First-principles data

formula  space group  case  theory  remark  result
rhombohedral BaSeSO₆  R3  (0001) in-plane biaxial strain of +0.8%  HSE06+BSE  -  binding energy E_bind of the lowest momentum-direct exciton 2.838 eV; spectral position of the lowest-energy bright exciton 3.616 eV; n at 589 nm including e–h interaction 1.657
rhombohedral Zn₅S₄Te  R3m  -  r2SCAN+SOC  -  hole effective mass mh* harmonically averaged over directions 0.282 m_0
trigonal Al₃P₂As  P3m1  -  rMGGAC  -  hole effective mass mh* harmonically averaged over directions 0.386 m_0
monoclinic HgMoO₄  C2/c  (100) in-plane biaxial strain of +2.4%  PBEsol  without LO-TO splitting  highest optical phonon frequency at Γ 918 cm^-1